Computed values

1. C15 ZrV2 (Fd-3m): DFT-r2SCAN DOS near E_F (about ±0.2 eV) 2.067 states/eV per atom
2. zirconium monosilicide (ZrSi) (F-43m), external pressure of 12 GPa: DFT-PBEsol (remark: doubtful: the average over energy may be far from the value at the Fermi level itself, and can even change the other way) DOS near E_F (about ±0.2 eV) 0.661 states/eV per atom